First-principles data

With HISS, we obtain for a two-dimensional structure of Ge2ZrF8 (space group C2/m) (2-layer) (remark: doubtful) a hole eff. mass (directional harmonic avg.) of 1.680 m0.
Calculations on Al4Hf2NbC6 (space group R-3m) with DFT (r2SCAN) yield a unit cell dimension a of 3.289 angstrom and a lattice constant c of 48.58 angstrom.
Calculations on Bi6TeO12 (space group R-3) with hybrid DFT (HSE06) yield a calculated largest energy gap near the Fermi level of 3.815 eV and a calculated electronic gap between occupied and empty levels of 3.815 eV.
With hybrid DFT (HSE06), we obtain for the (010) surface of LuB2C (space group Pbam) (13.5 Å film) a work function of 3.6 eV.
Calculations on RhNb2 (space group I4/mcm) with HISS yield a calculated energy gap of 0.0 eV.
Calculations on a (100)-oriented surface of NiZr4Ge (space group I422) (13.0 Å thin film) with HSEsol (remark: doubtful: it includes the strain energy of another functional's geometry) yield a surface formation energy of 2.2 J m⁻².
With HSEsol, we obtain for substitutional C on the N site (C_N) (site 2 of 2) in ZnSc4N3 (space group P63/mmc) (x_C = 16.7%) a N(E) within ~0.4 eV of EF of 0.269 states/eV per atom.
With DFT (LDA), we obtain for substitutional Ga on the C site (Ga_C) (site 1 of 2) in Y2C3N6 (space group C2/m) (substitution level 1/9) (remark: doubtful: it includes the strain energy of another functional's geometry) a ΔE_sub of 2.9 eV.
With SevenNet-0 (machine-learned potential), we obtain for Y2NO (space group R-3m) a bulk modulus of 159 GPa.
With hybrid DFT (HSE06), we obtain for SnZnCuAgTe4 (space group I-4) a calculated largest energy gap near the Fermi level of 0.436 eV and a calculated electronic gap between occupied and empty levels of 0.436 eV.
With hybrid DFT (HSE06), we obtain for a neutral S vacancy (next to 3 Cr and 1 Cu) in CuCoCr4S8 (space group F-43m) (28-atom cell) a N(E) within ~0.4 eV of EF of 0.076 states/eV per atom, a spin polarization near EF of 93.88 %, a net spin magnetisation per cell of 30 Bohr magnetons and a maximum local spin moment of 3.046 Bohr magnetons.
Calculations on the (10-11) surface of GeSi5 (space group R32) (11.1 Å film, hydrogen-capped) with SCAN (remark: doubtful: it includes the strain energy of another functional's geometry) yield an excess energy per unit surface area vs. the bulk and free H2 molecules of 0.281 J m⁻².